With a mean-field microkinetic model on optB88-vdW//rev-vdW-DF2 (worse than guessing on published processes), we obtain for thermal ALD of TiSi2 on Si-terminated C54-TiSi2(111) from TiCpCl3, then Si3H8 (doses: 10 Pa for 2 s then 100 Pa for 10 s, with 5 s purges) (remark: this model missed its lab check; the model has no sink for the precursor's carbon, so any that stays limits growth; saturation is unsure, as dense layers rebuild the surface; no growth of TiSi2, with solid SiC favoured; that may be false, as this functional puts deposition too far uphill; not yet steady) a net Si loading per cycle at T = 400 °C of 0.0060 atoms/nm² and a net Ti loading per cycle at T = 400 °C of 0.00 atoms/nm².
With a mean-field microkinetic model on RPBE//rev-vdW-DF2 (worse than guessing on published processes), we obtain for the WSi₂ film grown by thermal ALD from successive W(CO)₆, SiHCl₃ and H₂ exposures, in that order, on Si-terminated tetragonal-phase WSi₂(112) (doses: 10 Pa for 2 s then 100 Pa for 10 s then 100 Pa for 10 s, with 5 s purges) (remark: this model missed its lab check; growth from the precursor alone may be false; the model has no sink for the precursor's carbon, so any that stays limits growth; no growth of WSi2; that may be false, as this functional puts deposition too far uphill) a net Si loading per cycle at T = 100 °C of 0.00 atoms/nm², a net W loading per cycle at T = 100 °C of 0.00 atoms/nm², a net Si loading per cycle at T = 200 °C of 0.00 atoms/nm², a net W loading per cycle at T = 200 °C of 0.00 atoms/nm², a net Si loading per cycle at T = 300 °C of 0.00 atoms/nm² and a net W loading per cycle at T = 300 °C of 0.00 atoms/nm².